DFT results

At the PBEsol+D3(BJ) level, BaMgAl3 [I-4m2, #119] (uniaxial strain ∥ [100]: -1%) shows a mean atomic volume of 23.4 Å3/atom.